First-principles data

F6 Li1 Rh1 Sr1 in P312 by DFT-r2SCAN -> atomic volume 14 Å3/atom
Ruddlesden-Popper Ba2SnO4 in I4/mmm by r2SCAN+rVV10 -> mass density 6.68 g/cm^3, energy relative to competing phases -29 meV per atom, cohesive energy of the solid 5.46 eV atom⁻¹ [experiment: Ba2SnO4 (I4/mmm): density = 6.4 g/cm³ (nanostructure, experimental, nanocrystalline powder, hydrostatic in toluene)]
Mg5Se4S in Immm by r2SCAN+rVV10 -> magnetization M 0.0 μ_B/atom
Ba2 F6 Zn1 in I4/mmm by DFT-r2SCAN -> magnetization M 0.0 μ_B/atom
perovskite CaMoO$_3$ by r2SCANh -> formation energy from the elements -2.6 eV atom⁻¹ [experiment: formation enthalpy = -1238 kJ/mol, or -2.566 eV/atom]
MgBe2P2 in P-3m1 by the RPA on formation and cohesion (on r2SCAN's orbitals) -> compound formation energy from RPA total energies -0.62 eV atom⁻¹, cohesive energy in the random-phase approximation 3.51 eV atom⁻¹
Ti3InO in Pm-3m, (221) surface by DFT-r2SCAN -> γ$_{surf}$ 1.6 J/m^2
Mn3Al2B2 in Cmmm, (170) surface by DFT-r2SCAN -> γ$_{surf}$ 2.2 J/m^2